We ran r²SCAN+rVV10 shifted to the HSE06 gap on Rb₂GeOSe₂ (C2/m) and found that its absorption threshold for vertical transitions at α = 1 μm⁻¹ is 3.58 eV, its calculated onset–gap separation (E_onset − E_gap) is 0.27 eV, its absorption threshold for vertical transitions at α = 10 μm⁻¹ is 4.58 eV, its α_direct at λ = 589 nm is 0.00 per μm and its ideal solar conversion efficiency of a 0.5 micron thick PV cell without phonon-assisted absorption is 0.9 %.
We ran r²SCAN+rVV10 on Mg₅InBi₄ (C2/m) and found that its unscreened intraband plasma energy is 2.59 eV, its minimum unscreened plasma energy over polarizations is 1.00 eV, its energy of the lowest plasmon mode is 12.47 eV, its solar absorptance at zero transmittance is 52 %, its visible transmittance T_vis at a film thickness of 10 nm is 17 % and its hyperbolic bandwidth is 0.41 eV.
We ran r²SCAN+rVV10 on NaTlGa2Cl8 (R-3) and found that its enthalpy of formation is -1.55 eV per atom.
We ran r²SCAN+rVV10 on GeVTe₃ (R3̄) and found that its smallest germanium–germanium separation d_min is 2.39 angstrom, its closest Ge–Te contact distance is 2.58 angstrom and its closest V–Te contact distance is 2.80 angstrom.